Task: estimate the r2SCAN result for an O atom (bonded to 3 In and 1 Zn; 3.60 Å from the defect) at an O vacancy holding one H (charge +1; as H on metal; the missing O was bonded to 2 In and 2 Zn; nearest metals Zn at 1.7 Å, Zn at 2.0 Å, In at 2.1 Å, In at 3.0 Å and In at 3.5 Å) in InGaZnO<sub>4</sub> quenched into the amorphous state at 270 K ps⁻¹ (remark: such values missed their lab check; a learned potential made the glass).
Answer: ¹⁷O C_Q 3.42 MHz and quadrupolar asymmetry 0.86

Q: What does r2SCAN give for an O atom (bonded to 2 In; 3.81 Å from the defect) at an O vacancy (charge 0; the missing O was bonded to 3 In; nearest metals In at 1.8 Å, In at 2.0 Å, In at 2.0 Å, Ga at 3.2 Å and In at 3.6 Å) in amorphous In-Ga oxide (In:Ga = 1:1) (remark: such values missed their lab check; a learned potential made the glass)?
A: The ¹⁷O C_Q is 5.80 MHz and the quadrupolar asymmetry is 0.66.

Q: What does LAK on r2SCAN geometries give for an O atom (bonded to 3 Ga; 3.52 Å from the defect) at an O vacancy holding one H (charge +1; as H on metal; the missing O was bonded to 1 In, 2 Ga and 1 Zn; nearest metals Ga at 1.8 Å, Ga at 2.1 Å, In at 2.2 Å, Zn at 2.4 Å and Zn at 3.6 Å) in amorphous mixed oxide of indium, gallium and zinc in the atomic proportions 1:2:1 (remark: such values missed their lab check; a learned potential made the glass)?
A: The ¹⁷O C_Q is 5.43 MHz.

Q: What does HSE06 on r2SCAN geometries give for an O atom (bonded to 2 In and 1 Ga; 3.30 Å from the defect) at an O vacancy (charge 0; the missing O was bonded to 4 In; nearest metals In at 1.7 Å, In at 1.9 Å, In at 2.4 Å, In at 2.7 Å and In at 3.6 Å) in amorphous mixed oxide of indium, gallium and zinc in the atomic proportions 2:1:1 (remark: such values missed their lab check; a learned potential made the glass)?
A: The ¹⁷O C_Q is 6.00 MHz.